C2Hf3S (P63/mmc, hexagonal)
functional: r²SCAN
Bader partial charge averaged over Hf sites: 1.93 e
Bader partial charge averaged over C sites: -2.19 e
Bader partial charge averaged over S sites: -1.40 e

CeCs2Li2Se4 (C2/m, monoclinic)
functional: r²SCAN+rVV10
Bader partial charge averaged over Cs sites: 0.78 e
Bader partial charge averaged over Li sites: 0.87 e
Bader partial charge averaged over Ce sites: 1.86 e
Bader partial charge averaged over Se sites: -1.29 e

Cr5Se8Sn (Cm, monoclinic)
functional: r²SCAN
Bader partial charge averaged over Cr sites: 1.22 e
Bader partial charge averaged over Sn sites: 0.90 e
Bader partial charge averaged over Se sites: -0.88 e

C11H11F2NO3 (P21)
functional: r²SCAN+rVV10
Bader partial charge averaged over C sites: 0.42 e
Bader partial charge averaged over H sites: 0.16 e
Bader partial charge averaged over O sites: -1.24 e
Bader partial charge averaged over N sites: -1.34 e
Bader partial charge averaged over F sites: -0.67 e

InP2S3Y6 (C2/m, monoclinic)
functional: r²SCAN
Bader partial charge averaged over Y sites: 1.76 e
Bader partial charge averaged over In sites: -1.80 e
Bader partial charge averaged over P sites: -2.00 e
Bader partial charge averaged over S sites: -1.59 e

PbZrF6 (Fm-3m)
functional: r²SCAN
Bader partial charge averaged over Pb sites: 1.70 e
Bader partial charge averaged over Zr sites: 2.90 e
Bader partial charge averaged over F sites: -0.77 e

HgO7P2Zn (C2, monoclinic)
functional: r²SCAN
Bader partial charge averaged over Hg sites: 1.24 e
Bader partial charge averaged over Zn sites: 1.50 e
Bader partial charge averaged over P sites: 3.88 e
Bader partial charge averaged over O sites: -1.50 e

Br6CsPa (R-3m, rhombohedral)
functional: r²SCAN+rVV10
Bader partial charge averaged over Cs sites: 0.92 e
Bader partial charge averaged over Pa sites: 2.43 e
Bader partial charge averaged over Br sites: -0.56 e

IrBi4 (R-3m)
functional: r²SCAN+rVV10
Bader partial charge averaged over Ir sites: -0.99 e
Bader partial charge averaged over Bi sites: 0.25 e

Se3V2 (P-1, triclinic)
functional: r²SCAN
Bader partial charge averaged over V sites: 1.36 e
Bader partial charge averaged over Se sites: -0.91 e

BiF5 (C2/c, monoclinic)
functional: r²SCAN+rVV10
Bader partial charge averaged over Bi sites: 2.99 e
Bader partial charge averaged over F sites: -0.60 e

RbLiZnH4 (P21/m)
functional: r²SCAN
Bader partial charge averaged over Rb sites: 0.81 e
Bader partial charge averaged over Li sites: 0.89 e
Bader partial charge averaged over Zn sites: 0.60 e
Bader partial charge averaged over H sites: -0.58 e